DFT results

r2SCAN meta-GGA gives InRh5Nb4 in #123 an ε′(633 nm) of -0.19 and an imaginary part of the relative permittivity at 633 nm of 34. r2SCAN meta-GGA predicts that Ni4ScLu in #216 has an ε′(633 nm) of -17 and an imaginary part of the relative permittivity at 633 nm of 27. r2SCAN meta-GGA gives RhCd6O8 in #225 an ε′(633 nm) of 5.6 and an imaginary part of the relative permittivity at 633 nm of 1.3. r2SCAN meta-GGA predicts that Sn4CuRh in #140 has an ε′(633 nm) of -3.8 and an imaginary part of the relative permittivity at 633 nm of 32. r2SCAN meta-GGA predicts that Au6Zn7 in R-3m has an ε′(633 nm) of -20 and an imaginary part of the relative permittivity at 633 nm of 30. r2SCAN meta-GGA gives Al3PdCa3Si2 in #189 an ε′(633 nm) of 9.8 and an imaginary part of the relative permittivity at 633 nm of 22. r2SCAN meta-GGA gives In5MoHf6 in #65 an ε′(633 nm) of 4.0 and an imaginary part of the relative permittivity at 633 nm of 23. r2SCAN meta-GGA predicts that Al2V3N in #213 has an ε′(633 nm) of 2.9 and an imaginary part of the relative permittivity at 633 nm of 17. r2SCAN meta-GGA gives BiSn3Zn4Sr2 in #115 an ε′(633 nm) of 10 and an imaginary part of the relative permittivity at 633 nm of 29. r2SCAN meta-GGA gives Ir5VSc2B2 in #127 an ε′(633 nm) of 15 and an imaginary part of the relative permittivity at 633 nm of 26. r2SCAN meta-GGA predicts that Sc4CoAu3 in P4/mmm has an ε′(633 nm) of -0.80 and an imaginary part of the relative permittivity at 633 nm of 9.1. r2SCAN meta-GGA predicts that SmTl in Pm-3m has an ε′(633 nm) of -6.3 and an imaginary part of the relative permittivity at 633 nm of 26. r2SCAN meta-GGA gives Al2CuFe in #225 an ε′(633 nm) of -5.1 and an imaginary part of the relative permittivity at 633 nm of 27. r2SCAN meta-GGA predicts that Co2CeGe2 in #139 has an ε′(633 nm) of 0.10 and an imaginary part of the relative permittivity at 633 nm of 14. r2SCAN meta-GGA predicts that CoMg2Si2 in #12 has an ε′(633 nm) of 4.9 and an imaginary part of the relative permittivity at 633 nm of 16. r2SCAN meta-GGA predicts that Mg3Zr2In3 in Pmmm has an ε′(633 nm) of 3.9 and an imaginary part of the relative permittivity at 633 nm of 22. r2SCAN meta-GGA gives MnCoPdGa in F-43m an ε′(633 nm) of 8.0 and an imaginary part of the relative permittivity at 633 nm of 22. r2SCAN meta-GGA predicts that InNb2Ta in #123 has an ε′(633 nm) of -3.2 and an imaginary part of the relative permittivity at 633 nm of 30. r2SCAN meta-GGA predicts that Sn4AuAg3La2 in #115 has an ε′(633 nm) of -0.76 and an imaginary part of the relative permittivity at 633 nm of 19. r2SCAN+rVV10 predicts that Sn6SeS5 in #12 has an ε′(633 nm) of 20 and an imaginary part of the relative permittivity at 633 nm of 28. r2SCAN meta-GGA gives Ga2Cu2CaBa in #164 an ε′(633 nm) of -7.8 and an imaginary part of the relative permittivity at 633 nm of 12. r2SCAN meta-GGA predicts that ScAg8Al4 in I4/mmm has an ε′(633 nm) of -5.7 and an imaginary part of the relative permittivity at 633 nm of 15. r2SCAN meta-GGA predicts that In2Pt2Ca in #11 has an ε′(633 nm) of -8.2 and an imaginary part of the relative permittivity at 633 nm of 17. r2SCAN meta-GGA gives tetragonal Heusler SnFeRh2 an ε′(633 nm) of 10 and an imaginary part of the relative permittivity at 633 nm of 24.